Simulation summary

We ran DFT (r2SCAN) on Ti2Si [I4/mcm, tetragonal] and found that its bulk modulus B is 149 GPa. When a ScAlN2 (010) [wurtzite (10-10)]/Ba2BiSbO6 (11-20) stack is calculated with r2SCAN+rVV10 with HSE06 band edges, the valence band step from the substrate to the film is 0.0659 eV and the conduction band step from the substrate to the film is 1.57 eV. We ran r2SCAN+rVV10 on P63/m Nb3Te4(10-10) on I-42d AgInS2(101) (remark: this method failed a lab check: work of separation) and found that its W_sep is 1.06 J m-2. In experiments on ZnO (P63mc), the Young's modulus is 123.5 GPa (bulk reference value, conventional grain size). In experiments on ZnO (zincite, P63mc), the shear modulus is 44.2 GPa (polycrystal, 298 K, 99% dense, ultrasonic interferometry). We ran r2SCAN+rVV10 on rock-salt ZnO [Fm-3m, cubic] and found that its rigidity modulus is 78 GPa and its Young's modulus E is 206 GPa.